DFT results

- Al₂C [P6₃/mmc, hexagonal]: r2SCAN+D3(BJ) (remark: without LO-TO splitting) highest optical phonon frequency at Γ 688 cm-1
- VFeCoGa [F4̄3m, cubic], biaxial ε∥ = -1.6%, (001) plane: PBEsol (remark: without LO-TO splitting) highest optical phonon frequency at Γ 261 cm-1
- CdSiBi₂ [I4̄2d, tetragonal], +1% axial strain in the [100] direction: PBEsol (remark: without LO-TO splitting) highest optical phonon frequency at Γ 294 cm-1
- BiRhI₆ [C2, monoclinic]: LDA (remark: without LO-TO splitting) highest optical phonon frequency at Γ 222 cm-1
- GaB₂As₂Sb [P3m1, trigonal]: PET-MAD-S 1.6 (machine-learned potential) (remark: without LO-TO splitting) highest optical phonon frequency at Γ 647 cm-1
- SnPb₃STe₃ [Pmm2, orthorhombic]: optB88-vdW (remark: without LO-TO splitting) highest optical phonon frequency at Γ 186 cm-1
- Mg3BN3 [P4/mmm], -1.5% biaxial strain in the (001) plane: r2SCAN (remark: without LO-TO splitting) highest optical phonon frequency at Γ 1789 cm-1
- WPt₅ [P6̄2m, hexagonal]: PBEsol (remark: without LO-TO splitting) highest optical phonon frequency at Γ 188 cm-1